Simulation summary

compound  case  theory  remark  kH/kD for the forward reaction at 125 °C  kH/kD for the forward reaction at 400 °C  factor by which the reverse reaction is faster with hydrogen than with deuterium at 125 °C  factor by which the reverse reaction is faster with hydrogen than with deuterium at 400 °C
dangling bond on a Si atom back-bonded to three O atoms near the interface between nitrided SiO2 and Si(001)  5.8 Å into the amorphous SiO2 from interface 1, total charge 0, reaction: Si• + H2 → Si-H + H  r2SCAN + harmonic transition-state theory  one path at one site in one model; only H's modes are counted; no tunnelling; the same calculation in HSE06 missed its lab check  5.4  3.1  2.0  1.7
near-interface regular oxygen atom, a-HfO2 on a-InGaZn4O7  5.5 Å into the amorphous HfO2 from interface 2, total charge +1, reaction: among the atoms of O-H, a step that breaks O-H, O-Hf, Hf-H and Hf-O and forms Ga-O, O-Hf, O-Hf, Hf-O, Hf-O, Hf-O and O-H  r2SCAN + harmonic transition-state theory  one path at one site in one model; a more direct path may be much lower; only H's modes are counted, with one too many at the saddle; no tunnelling; not checked against measurements  0.9  0.9  1.1  1.1